crystal & system & functional & remark & result \\
\hline
uncovered (0001) face of ruthenium & band of the umbrella of CH3 bonded to three Ru (one mode per cell) at the reacting site after the step NMe2* → NMe* + CH3* (earlier: NMe2 is adsorbed alone), 1.0 nm² surface cell & r2SCAN+rVV10 & such values missed their lab check in r2SCAN+rVV10; the product may have lower forms & harmonic frequency ω 1183 cm-1; harmonic band position after H → D exchange 890 cm-1 \\
SiH(OCH$_3$)$_3$ + H$_2$ → SiH$_2$(OCH$_3$)$_2$ + CH$_3$OH protolysis transition state in the gas phase & on the singlet surface & ωB97X-D3(BJ) & - & forming H–O bond length 1.13 Å; Mayer bond order of the developing hydrogen–oxygen bond 0.53 \\